DFT results

At the r²SCAN level, V-phase Sc2AlSi2 shows a lattice constant a of 6.582 Å and a lattice constant c of 4.000 Å.
At the GGA-PBEsol level, Re substituting for Fe in FePt3 in P4/mmm (1 in 8) shows a lattice constant a of 3.870 Å, a lattice constant c of 3.843 Å, a mean distance from the doped site to its 12 nearest neighbours of 2.721 Å and a change in volume per atom of 0.553 %.